DFT results

crystal & method & result \\
\hline
gas-phase reaction AlCl2(OAc) → AlCl2 + OAc & PBE0-D3(BJ) & R(Al-O_LG) in the reactant, LG = leaving group 1.872 Å; total Wiberg-Mayer bond index to the leaving ligand 0.80; net Bader charge on the leaving group in the reactant -0.84 e; electronic bond dissociation energy without fragment relaxation 566 kJ/mol \\
gas-phase reaction AlMe2(OCH2CF3) → AlMe2 + OCH2CF3 & PBE0-D3(BJ) & R(Al-O_LG) in the reactant, LG = leaving group 1.714 Å; total Wiberg-Mayer bond index to the leaving ligand 0.75; inverse compliance constant of the breaking bond 351 N/m; net Bader charge on the leaving group in the reactant -0.87 e; electronic bond dissociation energy without fragment relaxation 500 kJ/mol \\
gas-phase reaction AlMe2(O2CH) → AlMe2 + O2CH & PBE0-D3(BJ) & R(Al-O_LG) in the reactant, LG = leaving group 1.936 Å; total Wiberg-Mayer bond index to the leaving ligand 0.77; net Bader charge on the leaving group in the reactant -0.89 e; electronic bond dissociation energy without fragment relaxation 589 kJ/mol \\
gas-phase reaction AlMe2(OiPr) → AlMe2 + OiPr & PBE0-D3(BJ) & R(Al-O_LG) in the reactant, LG = leaving group 1.697 Å; total Wiberg-Mayer bond index to the leaving ligand 0.82; inverse compliance constant of the breaking bond 389 N/m; net Bader charge on the leaving group in the reactant -0.85 e; electronic bond dissociation energy without fragment relaxation 486 kJ/mol \\